DFT results

rhombohedral Al4C3(0001)/cubic InSb(111)A heterointerface
functional: r2SCAN+rVV10 with HSE06 band edges
valence offset (film less substrate): -1.59 eV
conduction offset (film less substrate): 0.47 eV

zinc-blende AlSb(110) covered by rhombohedral Sb(0001)
functional: r2SCAN+rVV10
remark: this method failed a lab check: work of separation
work of separation: 0.28 J/m²

triclinic HfZrO4(001) [baddeleyite (001)] covered by cubic PdCu3(100)
functional: r2SCAN+rVV10
remark: this method failed a lab check: work of separation
work of separation: 1.44 J/m²

R-3 Mo3Te4(01-12) on Pmn21 Ag3PSe4(110)
functional: r2SCAN+rVV10
shortest distance across: 2.66 Å
interface dipole: -0.11 eV

Fm-3m MgS(100) on Pmc21 AlGaN2(100) [wurtzite (11-20)]
functional: r2SCAN+rVV10
work of separation: 2.47 J/m²
shortest distance across: 2.07 Å
interface dipole: -0.70 eV

Pnma LaRhO3(001) on P-43m Cu3TaSe4(110)
functional: r2SCAN+rVV10
work of separation: 1.39 J/m²
shortest distance across: 1.89 Å
interface dipole: -0.45 eV

Er3Si5/Ga2AsSb(110) Schottky junction
functional: r2SCAN with HSE06 band edges
remark: this method failed a lab check: a barrier's change between two contacts on one III–V crystal; this method failed a lab check: a barrier's change between two nitrides or other such compounds on Si or Ge; 4f levels left out
electron barrier: 0.07 eV
hole barrier: 0.34 eV

crystalline Nb3TaC4 deposited on a-ZrO2
functional: r2SCAN with HSE06 band edges
remark: a learned potential made the glass; doubtful
hole barrier: 3.728 eV